With DFT (LDA), we obtain for SnHBr3 (P6_3) an electron effective mass of 1.02 m_0.
Calculations on Cd2ZnSSe2 (Cmc2_1) (uniaxial strain ∥ [100]: -2.4%) with DFT-PBEsol yield an electron effective mass of 0.09 m_0.
Calculations on zirconium platinum sulfide (ZrPt3S8) (P-3m1) with DFT-PBEsol (remark: doubtful: the gap is so narrow that the bands may be inverted) yield an electron effective mass of 0.57 m_0.
Calculations on magnesium cadmium zinc telluride (MgCd2Zn4Te7) (R3m) (under biaxial strain of +1.5% in the (0001) plane, other dimensions fixed) with DFT-PBEsol yield an electron effective mass of 0.08 m_0.